hybrid DFT (HSE06) predicts that the monoclinic KGaCr2O8(11-2) surface in C2/m (top layer O, then O and 2 O, from the bulk band edges) has an ionization potential of 8.9 eV. hybrid DFT (HSE06) predicts that the monoclinic CaBiCuS3(100) surface in P21/m (top layer Cu, then S, from the bulk band edges) has an ionization potential of 5.1 eV. hybrid DFT (HSE06) predicts that the monoclinic Pb2MoO5(100) surface in C2/m (top layer O, then Mo, from the bulk band edges) has an ionization potential of 8.0 eV. DFT (r2SCAN) gives the (131) surface of Ta3O7F in Cmmm (ending in half a plane of OF over 2 O, from the bulk band edges) an ionization potential of 8.6 eV. hybrid DFT (HSE06) gives the (01-12) surface of BaZn(CO3)2 in R-3 (ending in O over C, O, O and BaZn, from the bulk band edges) an ionization potential of 8.3 eV. r2SCAN+rVV10 predicts that the monoclinic Na(CH4ON2)Cl·H2O(001) surface in C2 (top layer H, then O, from the bulk band edges) has an ionization potential of 6.2 eV. hybrid DFT (HSE06) gives the (120) surface of Gd2WO6 in P212121 (ending in 2 O over O, from the bulk band edges) an ionization potential of 7.8 eV. hybrid DFT (HSE06) predicts that the rhombohedral Li8TaNb7O24(10-10) surface in R3 (top layer 4 O, then Li4TaNb3O4, from the bulk band edges) has an ionization potential of 9.1 eV. hybrid DFT (HSE06) gives the tetragonal Ag2MgSnSe4(103) surface in I-42m (top layer Ag, then Se and Mg, from the bulk band edges) an ionization potential of 5.9 eV. DFT (r2SCAN) predicts that the tetragonal Ba2CaWO6(001) surface in I4/m (top layer CaWO4, then O, from the bulk band edges) has an ionization potential of 5.7 eV. r2SCAN+rVV10 predicts that the (100) surface of Rb2WS4 in Pnma (ending in RbS2 over S, half a plane of W and Rb, from the bulk band edges) has an ionization potential of 5.9 eV. DFT (r2SCAN) predicts that the rhombohedral Ba3Mn2IrO9(10-11) surface in R-3m (top layer BaO, then Ba, from the bulk band edges) has an ionization potential of 2.7 eV. hybrid DFT (HSE06) predicts that the orthorhombic ZnPdPt2O6(110) surface in Cmmm (top layer a half-occupied layer of ZnPt, then 2 O, from the bulk band edges) has an ionization potential of 5.7 eV. hybrid DFT (HSE06) predicts that the (103) surface of BaYFe2O5 in P4/mmm (ending in O over Fe, O, YO0.5 (out of YO) and O, from the bulk band edges) has an ionization potential of 4.6 eV. hybrid DFT (HSE06) predicts that the trigonal ScAlTeO6(10-11) surface in P-31c (top layer a half-occupied layer of ScO2, then Al, from the bulk band edges) has an ionization potential of 7.9 eV. DFT (r2SCAN) gives the monoclinic BaZr2F10(11-2) surface in C2/c (top layer F (out of 3 F), then 2 F, 2 F (out of 3 F) and F, from the bulk band edges) an ionization potential of 10.3 eV. DFT (r2SCAN) gives the monoclinic Ba2BiTaO6(001) surface in C2/m (top layer a half-occupied layer of Bi, then O, from the bulk band edges) an ionization potential of 3.3 eV. hybrid DFT (HSE06) predicts that the (110) surface of AgMgVO4 in Pnma (ending in O over O, from the bulk band edges) has an ionization potential of 7.8 eV. r2SCAN+rVV10 gives the monoclinic Ge4SeS3(103) surface in Pm (top layer S (out of GeSeS), then Ge, Ge, a half-occupied layer of S and GeSeS, from the bulk band edges) an ionization potential of 4.9 eV. hybrid DFT (HSE06) predicts that the monoclinic SiS2(100) surface in P21/c (top layer S, then S and Si, from the bulk band edges) has an ionization potential of 7.2 eV. r2SCAN+U+rVV10 gives the monoclinic Cs3TiCl6(111) surface in C2/c (top layer Cs, then Cs and Cl, from the bulk band edges) an ionization potential of 4.3 eV. DFT (r2SCAN) gives the tetragonal GeSi3(100) surface in P-4m2 (top layer a half-occupied layer of Si, then GeSi, from the bulk band edges) an ionization potential of 5.2 eV. hybrid DFT (HSE06) gives the (10-1) surface of Ca2ScSbO6 in P21/c (ending in O over O and O, from the bulk band edges) an ionization potential of 7.4 eV. DFT (r2SCAN) predicts that the tetragonal Cd2GeSiP4(110) surface in I-4 (top layer P, then CdSi, from the bulk band edges) has an ionization potential of 5.5 eV.